Computed values

## rutile TiO2 (P42/mnm), F on O's site, charge 0, spin 1/2, about Cs symmetry, nucleus: Ti with 5 O at 1.98 to 2.04 Å and 1 F at 2.08 Å, with the most spin
r²SCAN on HSE06 geometries results
remark: not checked against measurements
quadrupole coupling eQVzz/h of ⁴⁷Ti: 8.34 MHz